{"compound": "Ba2 S2 Se2 V1", "space_group": "I4/mmm, #139", "method": "PBEsol+DMFT", "maximum PM-phase persistent d-shell moment [μ_B]": 0.877, "largest instantaneous d-shell magnetic moment [μ_B]": 1.945, "m*/m_band": 1.734}
{"compound": "Sc4TiO4", "space_group": "I4/m", "system": "on the lattice of Sc4TiN4", "method": "PBEsol+DMFT", "maximum PM-phase persistent d-shell moment [μ_B]": 0.465, "largest instantaneous d-shell magnetic moment [μ_B]": 1.625, "m*/m_band": 1.190}
{"compound": "Fe5 Ga1", "space_group": "C2/m, #12", "system": "uniaxial strain ∥ [010]: +1.6%", "method": "PBEsol+DMFT", "maximum PM-phase persistent d-shell moment [μ_B]": 1.985, "largest instantaneous d-shell magnetic moment [μ_B]": 2.438}
{"compound": "Mg2 Ta2 Ti1", "space_group": "I4/mmm, #139", "method": "PBEsol+DMFT", "maximum PM-phase persistent d-shell moment [μ_B]": 0.222, "largest instantaneous d-shell magnetic moment [μ_B]": 1.619, "m*/m_band": 1.097}
{"compound": "HfNi2Si2", "space_group": "I4/mmm", "method": "PBEsol+DMFT", "maximum PM-phase persistent d-shell moment [μ_B]": 0.048, "largest instantaneous d-shell magnetic moment [μ_B]": 0.963, "m*/m_band": 1.135}
{"compound": "In1 Ti1", "space_group": "Pmma, #51", "method": "PBEsol+DMFT", "maximum PM-phase persistent d-shell moment [μ_B]": 0.469, "largest instantaneous d-shell magnetic moment [μ_B]": 1.721, "m*/m_band": 1.457}
{"compound": "VIrRhZn", "space_group": "Imm2", "method": "PBEsol+DMFT", "maximum PM-phase persistent d-shell moment [μ_B]": 0.214, "largest instantaneous d-shell magnetic moment [μ_B]": 1.783, "m*/m_band": 1.199}
{"compound": "Pd1 Pt1 Se2", "space_group": "Pmmm, #47", "method": "PBEsol+DMFT", "maximum PM-phase persistent d-shell moment [μ_B]": 0.021, "largest instantaneous d-shell magnetic moment [μ_B]": 0.796, "m*/m_band": 1.015}
{"compound": "Al1 Au1 Ti1", "space_group": "Immm, #71", "method": "PBEsol+DMFT", "maximum PM-phase persistent d-shell moment [μ_B]": 0.352, "largest instantaneous d-shell magnetic moment [μ_B]": 1.692, "m*/m_band": 1.301}
{"compound": "Ge1 Pd1", "space_group": "P213, #198", "system": "under an applied pressure of 15 GPa", "method": "PBEsol+DMFT", "maximum PM-phase persistent d-shell moment [μ_B]": 0.002, "largest instantaneous d-shell magnetic moment [μ_B]": 0.757, "m*/m_band": 1.014}
{"compound": "Mo2 S2 Se1 Te1", "space_group": "P3m1, #156", "method": "PBEsol+DMFT", "maximum PM-phase persistent d-shell moment [μ_B]": 0.140, "largest instantaneous d-shell magnetic moment [μ_B]": 1.819, "m*/m_band": 1.134}
{"compound": "3R-MoS2", "space_group": "R3m", "method": "PBEsol+DMFT", "maximum PM-phase persistent d-shell moment [μ_B]": 0.069, "largest instantaneous d-shell magnetic moment [μ_B]": 1.728}
{"compound": "Cu1 Nb1 Ni1 Ru1", "space_group": "Pmmm, #47", "method": "PBEsol+DMFT", "maximum PM-phase persistent d-shell moment [μ_B]": 0.064, "largest instantaneous d-shell magnetic moment [μ_B]": 1.723, "m*/m_band": 1.160}
{"compound": "C2 Nb1 W1", "space_group": "Amm2, #38", "method": "PBEsol+DMFT", "maximum PM-phase persistent d-shell moment [μ_B]": 0.122, "largest instantaneous d-shell magnetic moment [μ_B]": 1.659, "m*/m_band": 1.054}
{"compound": "Co2 Ga1 Li1 Se4", "space_group": "I-42m, #121", "method": "PBEsol+DMFT", "maximum PM-phase persistent d-shell moment [μ_B]": 2.858, "largest instantaneous d-shell magnetic moment [μ_B]": 2.889}
{"compound": "CaCo2Si2", "space_group": "I4/mmm", "system": "+1.2% biaxial strain in the (001) plane", "method": "PBEsol+DMFT", "maximum PM-phase persistent d-shell moment [μ_B]": 0.089, "largest instantaneous d-shell magnetic moment [μ_B]": 1.356, "m*/m_band": 1.236}